r2SCAN+rVV10 predicts that pristine CoSi₂(111) slab with Si-Co-Si trilayer termination after Br adsorption at 3.6 per nm² (surface unit cell of 1.10 nm²) has a mean net atomic charge (Bader) before modification, surface Si that gains 1 added Br neighbors of 0.41 e, a mean atoms-in-molecules (AIM) Bader charge after the modification for surface Si having 1 added Br in its coordination shell of 0.81 e, an average initial length of the Si–Co back bonds left unbroken by the modification, for surface Si atoms that bond to 1 added Br of 2.264 Å and an avg. Si-Co back bond length, modified surface, intact bonds, surface Si with 1 added Br of 2.246 Å. DFT-r2SCAN gives an O atom (bonded to 4 Zn; 2.65 Å from the defect) at an O vacancy holding two H (charge +2; as one H on metal and a hydroxyl; the missing O was bonded to 1 In and 3 Zn; nearest metals Zn at 1.7 Å, In at 1.9 Å, Zn at 2.2 Å, Zn at 2.7 Å and In at 3.3 Å) in In-Zn-O in the amorphous phase (In:Zn at. ratio 1:2) (remark: not checked against measurements; a learned potential made the glass; without the cell's charged background, about 0.2 eV higher per unit of positive charge; with the core hole its sign may differ) a ΔE_B(O 1s, initial state) with respect to the pristine-film O average of 0.23 eV and an O 1s BE shift (initial state only, same atom, defective minus pristine) of 0.03 eV.